| crystal | space group | system | theory | remark | result |
|---|---|---|---|---|---|
| cubic TiC (titanium carbide) | Fm-3m | Os diffusion via vacancies, substitutional on the Ti site, paired with V_Ti | optB86b-vdW on r2SCAN geometries | not checked against measurements; a lower path may be missing; activation energies built on it missed their lab check | 3D migration barrier 6.23 eV; highest transition-state energy among the impurity hops, referenced to the ground-state impurity–vacancy complex 6.23 eV |
| Nb2N | P-31m | Mn migration by the vacancy mechanism, on Nb's site, paired with a vacancy of Nb | RPBE on r2SCAN geometries | not checked against measurements; activation energies built on it missed their lab check | migration barrier within the (001) plane 2.67 eV; Em (3D), upper bound 3.19 eV; highest transition-state energy among the impurity hops, referenced to the ground-state impurity–vacancy complex 1.90 eV |
| tetragonal CNTi2 | I41/amd | Zn_i migration, chemically ordered alloy | PBEsol on r2SCAN geometries | not checked against measurements | migration barrier Em (∥ [100]) 1.48 eV; 3D migration barrier 1.72 eV; highest saddle-point energy along the Zn diffusion path relative to bulk Zn 9.46 eV |
| PtAl2 | Fm-3m | Li migration by the vacancy mechanism, on Al's site, paired with a vacancy of Al | RPBE on r2SCAN geometries | not checked against measurements; activation energies built on it missed their lab check | 3D migration barrier 0.86 eV; highest transition-state energy among the impurity hops, referenced to the ground-state impurity–vacancy complex 0.21 eV |
| diffusion of the W vacancy along the (112)[1-10] symmetric tilt grain boundary in C11b WSi2 | - | - | DFT (r2SCAN) | not checked against measurements; may depend on the cell's width | [11-1] migration barrier 4.01 eV; lowest-direction migration energy relative to bulk -2.47 eV; migration barrier in the easiest direction minus the bulk's, plus the segregation energy -3.27 eV |
| diffusion of the pair of substitutional Ti and a vacancy on Si sites in bulk fluorite CoSi2 | - | - | DFT (r2SCAN) | not checked against measurements | migration energy 2.13 eV |
| hexagonal TaN (tantalum nitride) | P-62m | Hf diffusion via vacancies, substitutional on the Ta site, paired with V_Ta | PBEsol on r2SCAN geometries | not checked against measurements; activation energies built on it missed their lab check | migration barrier within the (001) plane 3.69 eV; Em (3D), upper bound 4.25 eV; highest transition-state energy among the impurity hops, referenced to the ground-state impurity–vacancy complex 3.07 eV |
| cubic Ta (tantalum) | Im-3m | Ga diffusion via vacancies, substitutional on the Ta site, paired with V_Ta | optB86b-vdW on r2SCAN geometries | not checked against measurements | 3D migration barrier 0.88 eV; highest transition-state energy among the impurity hops, referenced to the ground-state impurity–vacancy complex 0.57 eV; solute–vacancy binding energy (positive = attractive) 0.42 eV |
| cubic W (tungsten) | Pm-3n | Zr diffusion via vacancies, substitutional on the W site, paired with V_W | DFT (r2SCAN) | not checked against measurements | migration barrier Em (∥ [100]) 3.90 eV; Em (3D), upper bound 4.03 eV; highest transition-state energy among the impurity hops, referenced to the ground-state impurity–vacancy complex 0.20 eV; solute–vacancy binding energy (positive = attractive) 0.76 eV |
| diffusion of the interstitial O along the Σ5 (210)[001] symmetric tilt grain boundary in fluorite NiSi2 | - | - | DFT (PBEsol) | not checked against measurements; some host atoms leave their sites in the lowest form | [001] migration barrier 1.49 eV; [1-20] migration barrier 1.49 eV; lowest-direction migration energy relative to bulk 0.75 eV; migration barrier in the easiest direction minus the bulk's, plus the segregation energy -0.98 eV |
| TiSi | Pnma | Nb migration by the interstitial mechanism, axes b < c < a | DFT (r2SCAN) | not checked against measurements; a lower path may be missing | migration barrier within the (100) plane 1.59 eV; 3D migration barrier 1.63 eV; highest saddle-point energy along the Nb diffusion path relative to bulk Nb 6.90 eV; migration barrier for purely interstitial diffusion, without occupying a host lattice site 0.84 eV |
| diffusion of the W self-interstitial along the coincidence interface of tetragonal WSi2(110) with Ti-terminated TiN(111) | - | periodic interface cell with 4:9 surface cells, 0.2° between the lattices, TiN strain 1.2% × 0.4% | DFT (PBEsol) | the same calculation in r2SCAN missed its lab check; an idealized interface; may depend on the cell's width; the defect's lowest form includes an antisite, and might come apart; a path might leave an antisite behind | [-111] migration barrier 2.57 eV; migration barrier in the plane, perpendicular to [-111] 2.57 eV; lowest-direction migration energy relative to bulk 0.99 eV; migration barrier in the easiest direction minus the bulk's, plus the segregation energy -2.92 eV |
| HfN | Fm-3m | La migration by the vacancy mechanism, on Hf's site, paired with a vacancy of Hf | PBEsol on r2SCAN geometries | not checked against measurements; activation energies built on it missed their lab check | 3D migration barrier 4.62 eV; highest transition-state energy among the impurity hops, referenced to the ground-state impurity–vacancy complex 3.61 eV |
| rock-salt magnesium oxide | - | He_i migration, path: the lowest for long-range travel, charge 0 | DFT (r2SCAN) | not checked against measurements | migration barrier 0.79 eV; migration volume ΔVm = ∂Em/∂P 3.3 Å3; dE_m/dε for in-plane biaxial strain, (001) plane (ε > 0 in tension, min. over orientations) -196 meV/%; highest slope of migration energy vs. tensile biaxial strain in the (001) plane among hop orientations 28 meV/%; smallest signed change in migration barrier per unit tensile strain over all orientations, uniaxial stress along [110] -134 meV/%; maximum strain derivative of the migration barrier over orientations, uniaxial stress along [110] (tensile strain positive) 13 meV/% |
| cubic Nb (niobium) | Im-3m | Mn_i migration | RPBE on r2SCAN geometries | not checked against measurements; a lower path may be missing; activation energies built on it missed their lab check | 3D migration barrier 0.13 eV |
| tetragonal NbAl3 (niobium trialuminide) | I4/mmm | Ti diffusion via vacancies, substitutional on the Al site, paired with V_Al | PBEsol on r2SCAN geometries | not checked against measurements; an upper bound; activation energies built on it missed their lab check | migration barrier within the (001) plane 1.25 eV; Em (3D), upper bound 1.52 eV; highest transition-state energy among the impurity hops, referenced to the ground-state impurity–vacancy complex 0.84 eV |